{"formula": "TaScB2", "sg": "Pmn2_1", "case": "(100)-oriented surface, d_slab = 4.7 Å", "xc": "PET-OMat-S (machine-learned potential)", "γ_surf [J/m2]": 2.59}
{"formula": "Hf5CN4", "sg": "I4/m", "case": "(001)-oriented surface, d_slab = 4.6 Å", "xc": "DFT (PBE)", "γ_surf [J/m2]": 1.63}
{"formula": "Hf2Ni3Si4", "sg": "Cmce", "case": "(110) surface, 7.2 Å film", "xc": "PET-OMat-S (machine-learned potential)", "γ_surf [J/m2]": 1.84}
{"formula": "Al2CTe", "sg": "R3m", "case": "(11-20) surface, 7.2 Å film", "xc": "PET-OMat-S (machine-learned potential)", "γ_surf [J/m2]": 0.42}
{"formula": "HfZrO4", "sg": "Pmmn", "case": "(010) surface, 3.6 Å film", "xc": "LAK", "remark": "doubtful: it includes the strain energy of another functional's geometry", "γ_surf [J/m2]": 1.11}
{"formula": "WN", "sg": "P63mc", "case": "(11-20) surface, 4.3 Å film", "xc": "DFT (PBEsol)", "γ_surf [J/m2]": 1.76}
{"formula": "InAl2As2Sb", "sg": "Imm2", "case": "(010) surface, 6.4 Å film", "xc": "DFT (PBEsol)", "γ_surf [J/m2]": 0.69}
{"formula": "NiRu5", "sg": "Pmn2_1", "case": "(100)-oriented surface, d_slab = 8.1 Å", "xc": "DFT (PBE)", "γ_surf [J/m2]": 3.07}
{"formula": "Ga4Ni3", "sg": "C2/m", "case": "(001)-oriented surface, d_slab = 13.9 Å", "xc": "PET-OMat-S (machine-learned potential)", "γ_surf [J/m2]": 1.07}
{"formula": "ordered InTe0.5Se0.5", "sg": "P4/mmm", "case": "(110)-oriented surface, d_slab = 15.3 Å", "xc": "SevenNet-0 (machine-learned potential)", "γ_surf [J/m2]": 0.07}
{"formula": "hexagonal BiNa3", "sg": "P6_3/mmc", "case": "(0001)-oriented surface, d_slab = 14.4 Å", "xc": "PET-OMAD-S (machine-learned potential)", "γ_surf [J/m2]": 0.25}
{"formula": "MgLi2", "sg": "Cmcm", "case": "(100)-oriented surface, d_slab = 7.3 Å", "xc": "r2SCAN+D3(BJ)", "γ_surf [J/m2]": 0.75}
{"formula": "Ga2AlN3", "sg": "Imm2", "case": "(100)-oriented surface, d_slab = 6.3 Å", "xc": "SevenNet-l3i5 (machine-learned potential)", "γ_surf [J/m2]": 1.86}
{"formula": "CoRuAl2", "sg": "P4/mmm", "case": "(110) surface, 6.2 Å film", "xc": "PW91", "remark": "doubtful: it includes the strain energy of another functional's geometry", "γ_surf [J/m2]": 2.28}
{"formula": "Al2AsBi", "sg": "R3m", "case": "(11-20) surface, 4.3 Å film", "xc": "PET-OMat-S (machine-learned potential)", "γ_surf [J/m2]": 0.36}
{"formula": "6H-ZnS", "sg": "P6_3mc", "case": "(10-10)-oriented surface, d_slab = 4.4 Å", "xc": "DFT (PBE)", "γ_surf [J/m2]": 0.73}
{"formula": "TaMoW2N4", "sg": "P3m1", "case": "(11-20)-oriented surface, d_slab = 7.2 Å", "xc": "DFT (r2SCAN)", "remark": "doubtful: it includes the strain energy of another functional's geometry", "γ_surf [J/m2]": 2.81}
{"formula": "NbTa2CN2", "sg": "Amm2", "case": "(010)-oriented surface, d_slab = 9.1 Å", "xc": "BLYP", "remark": "doubtful: it includes the strain energy of another functional's geometry", "γ_surf [J/m2]": 2.84}
{"formula": "Bi2ZnO6", "sg": "P4_2/mnm", "case": "(001)-oriented surface, d_slab = 5.0 Å", "xc": "WC", "remark": "doubtful: it includes the strain energy of another functional's geometry", "γ_surf [J/m2]": 1.85}
{"formula": "AlBN2", "sg": "R3m", "case": "(11-20) surface, 4.3 Å film", "xc": "SevenNet-0 (machine-learned potential)", "γ_surf [J/m2]": 1.38}
{"formula": "CuIr", "sg": "P4/mmm", "case": "(110)-oriented surface, d_slab = 15.0 Å", "xc": "MACE-MPA-0 (machine-learned potential)", "γ_surf [J/m2]": 1.90}
{"formula": "Fe2KAs2", "sg": "I4/mmm", "case": "(101)-oriented surface, d_slab = 7.1 Å", "xc": "DFT (r2SCAN)", "remark": "doubtful: it includes the strain energy of another functional's geometry", "γ_surf [J/m2]": 0.75}
{"formula": "Na4H3F", "sg": "P4/mmm", "case": "(110)-oriented surface, d_slab = 9.6 Å", "xc": "MACE-MPA-0 (machine-learned potential)", "γ_surf [J/m2]": 0.28}
{"formula": "tiemannite (HgSe)", "case": "(110)-oriented surface, d_slab = 6.6 Å", "xc": "DFT (PBE)", "γ_surf [J/m2]": 0.16}
{"formula": "MnSe", "sg": "Fm-3m", "case": "(001)-oriented surface, d_slab = 12.8 Å", "xc": "DFT-LDA", "γ_surf [J/m2]": 0.47}
{"formula": "ordered PdGe0.5Si0.5", "sg": "P2_1", "case": "(100)-oriented surface, d_slab = 9.9 Å", "xc": "DFT (PBEsol)", "γ_surf [J/m2]": 0.83}
{"formula": "MoTiSi2", "sg": "Pmn2_1", "case": "(100)-oriented surface, d_slab = 4.0 Å", "xc": "DFT (PBE)", "γ_surf [J/m2]": 1.92}
{"formula": "bcc K", "case": "(110)-oriented surface, d_slab = 14.8 Å", "xc": "vdW-DF2", "γ_surf [J/m2]": 0.19, "experimental value": "K (bcc, Im-3m): mean surface energy 0.149 J/m²"}
{"formula": "CsCl-type CoHf", "case": "(110)-oriented surface, d_slab = 13.2 Å", "xc": "DFT (PBEsol)", "remark": "not the ground state", "γ_surf [J/m2]": 1.87}
{"formula": "ordered Hg0.4Zn0.6S", "sg": "R3m", "case": "(11-20)-oriented surface, d_slab = 5.9 Å", "xc": "DFT (PBEsol)", "γ_surf [J/m2]": 0.36}
{"formula": "PdNiLi4As4", "sg": "C2/m", "case": "(100)-oriented surface, d_slab = 18.9 Å", "xc": "PET-OMat-S (machine-learned potential)", "γ_surf [J/m2]": 0.25}
{"formula": "CsCl-type OsZr", "case": "(110)-oriented surface, d_slab = 13.9 Å", "xc": "DFT (PBE)", "γ_surf [J/m2]": 2.33}